| Compound | Space group | Case | Theory | Remark | Mean electron mass [electron masses] |
|---|---|---|---|---|---|
| GeMn2S4 | I-42m | - | TASK | - | 0.83 |
| SSi2Te3 | C2 | - | LDA | - | 0.65 |
| rock salt barium telluride | Fm-3m | under 0.5 GPa | GGA-PBEsol | - | 0.34 |
| BiMg2SbSr | P3m1 | - | GLLB-SC | - | 0.32 |
| BaLaBS4 | C2/m | - | EV93 | - | 1.07 |
| AlGa3Se4 | C2 | - | GGA-PBEsol | - | 0.20 |
| Ba2O3Sr | Cmcm | - | mBEEF | doubtful | 0.66 |
| F6HfLiTl | P312 | - | r²SCAN | - | 0.95 |
| barium metaniobate | C2/m | - | LDA | - | 0.99 |
| Li3NaSr2Te4 | Cm | - | r²SCAN | doubtful | 0.58 |
| Cs2SnGeF2Br4 | Pm | - | WC | - | 0.56 |
| AgGaHg2S4 | I-42m | - | r²SCAN | - | 0.08 |
| Se4TeZr | C2/m | - | HSE06+D3(BJ) | - | 0.16 |
| Al2As2Sr | P6_3/mmc | - | r²SCAN | - | 0.32 |
| HgS2Se3Zn4 | R3m | - | LDA | - | 0.07 |
| PtS6SnTi | P3m1 | - | r²SCAN | - | 0.94 |
| Mg2SnPbS2Se2 | Cm | - | r²SCAN+rVV10+SOC | - | 0.32 |
| H5NI2 | Imm2 | - | PBEsol+D3(BJ) | - | 0.31 |
| Li2CdZnAs2 | R3m | - | HSE06 | - | 0.07 |
| BeAg2TiS4 | I-42m | - | r²SCAN | - | 2.31 |
| Al3GaP2Sb2 | Cm | - | HSEsol+SOC | - | 0.25 |
| MgCd2ZnSSe3 | Pm | - | r²SCAN+SOC | - | 0.15 |
| GeHf2O8Sn | Cmm2 | - | GGA-PBEsol | - | 0.41 |
| Pb2SSe2Zn | P3m1 | - | GGA-PBEsol | - | 0.57 |